| Crystal | Symmetry | System | Functional | Remark | Surface energy [J/m^2] | expt. |
|---|---|---|---|---|---|---|
| B3 TiC | - | (110)-oriented surface, slab thickness = 10.0 Å | DFT-PBEsol | doubtful: it includes the strain energy of another functional's geometry | 2.0 | TiC (Fm-3m): mean surface energy 1.19 J/m² (polycrystal) |
| Pb5S4Se | Immm | (100) surface, 8.6 Å film | DFT-PBE | - | 0.2 | - |
| In3AsSb2 | P3m1, No. 156 | (11-20)-oriented surface, slab thickness = 6.8 Å | PET-MAD-S 1.6 (machine-learned potential) | - | 0.5 | - |
| Mg3Au | P63/mmc | (0001) surface, 12.7 Å film | DFT-PBEsol | - | 1.0 | - |
| Ga2InPAs2 | I-4m2, No. 119 | (100)-oriented surface, slab thickness = 4.0 Å | DFT-PBE | doubtful: it includes the strain energy of another functional's geometry | 0.4 | - |
| Mn2CaGe2 | I4/mmm, No. 139 | (100)-oriented surface, slab thickness = 3.9 Å | DFT (LDA) | doubtful: it includes the strain energy of another functional's geometry | 1.7 | - |
| NbSiC2 | P63mc, No. 186 | (11-20)-oriented surface, slab thickness = 6.4 Å | DFT-PBE | doubtful: it includes the strain energy of another functional's geometry | 1.5 | - |
| 6H-ZnS | - | (10-10)-oriented surface, slab thickness = 4.4 Å | DFT-PBEsol | - | 0.9 | - |
| GaIn2PAs2 | Imm2, No. 44 | (010)-oriented surface, slab thickness = 6.2 Å | PBE+D3 | doubtful: it includes the strain energy of another functional's geometry | 0.8 | - |
| Al3Cu | C2/m, No. 12 | (010)-oriented surface, slab thickness = 8.3 Å | PET-MAD-S 1.6 (machine-learned potential) | - | 1.2 | - |
| AlAu2Mn | Fm-3m, No. 225 | (110)-oriented surface, slab thickness = 4.5 Å | DFT-PBE | - | 0.9 | - |
| Ca4PAsI2 | C2/m | (010) surface, 10.9 Å film | DFT (LDA) | doubtful: it includes the strain energy of another functional's geometry | 0.9 | - |
| PtNi2CuAl6 | P3m1 | (11-20) surface, 6.1 Å film | r²SCAN+rVV10 | doubtful: it includes the strain energy of another functional's geometry | 1.8 | - |
| Al6P4SbAs | Cm, No. 8 | (010)-oriented surface, slab thickness = 6.0 Å | DFT-PBEsol | - | 1.0 | - |
| VNa3O4 | I-42m, No. 121 | (100)-oriented surface, slab thickness = 12.5 Å | PET-OMat-S+D3(BJ) (machine-learned potential) | - | 1.0 | - |
| Fe2Si | P-3m1, No. 164 | (10-10)-oriented surface, slab thickness = 6.8 Å | CHGNet 0.3.0 (machine-learned potential) | - | 1.3 | - |